Simulation summary

crystal	system	method	remark	log10 of the rate of crossing the barrier in s⁻¹ (from the gas at 1 Torr, per free site, 25 °C)	log10 of the rate of crossing the barrier in s⁻¹ (from the gas at 1 Torr, per free site, 250 °C)	log10 of the rate of crossing the barrier in s⁻¹ (from the gas at 1 Torr, per free site, 600 °C)	log10 of the rate constant of crossing the barrier in s⁻¹ (from the adsorbed state, 25 °C)
slab of Si(111) whose top-layer atoms are each capped with one H	etch step (*Si)SiH(OH)2 + HF(g) → *SiH + SiHF(OH)2(g) (HF breaking the last Si-Si back bond), 1.15 nm² supercell	transition-state theory on RPBE//r2SCAN+rVV10	r2SCAN+rVV10 missed its lab check on barriers	-19.8	-10.4	-5.3	-12.3